MoP (P-6m2), free-standing 0.58 nm diameter [2-1-10] nanowire, 6 atoms per repeat, as Mo3P3, in a competing spin state with moments of up to 0.06 μB that sum to 0.07 μB
functional: DFT (r2SCAN)
remark: magnetic here, unlike the bulk, perhaps spuriously; functionals differ widely on its moments; its moments gain little, and may vanish with more k-points
relative energy per 6-atom cell (above its spin state with moments of up to 0.18 μB that sum to 0.19 μB): 0.002 eV